## PtSSe/SnS2 van der Waals bilayer sliding from AbC AbC to AbC BcA stacking, upper PtSSe layer with S facing SnS2, Se facing vacuum and Pt in between, stacking listed bottom to top, anions in uppercase, layers strained to a common in-plane lattice constant
LDA results
remark: not checked against measurements
peak interlayer shear stress (out of AbC AbC stacking): 918 MPa

## parallel bilayer WSi2N4, AbBcBbA BcCaCcB → AbBcBbA CaAbAaC sliding, anion positions in capital letters, lowest atomic plane first
rev-vdW-DF2 results
remark: not checked against measurements
peak interlayer shear stress: 472 MPa